Calculated properties

formula & symmetry & theory & result \\
\hline
RhBiS & P2₁3 & HSE06 hybrid DFT & highest zone-centre vibration of the computed cell 326.7 cm⁻¹ \\
Sc4Al3InO12 & P-1 & HSE06 hybrid DFT & highest zone-centre vibration of the computed cell 732.8 cm⁻¹ \\
KRbNa₂Cd₂Te₄ & C222 & r2SCAN meta-GGA & highest zone-centre vibration of the computed cell 218.2 cm⁻¹; energy of mixing from RbNaCdTe2 and KNaCdTe2 in the I-4m2 structure 0.572 meV/atom \\
Na₂GeBr₂Cl₂ & Cmmm & HSE06 hybrid DFT & highest zone-centre vibration of the computed cell 205.8 cm⁻¹ \\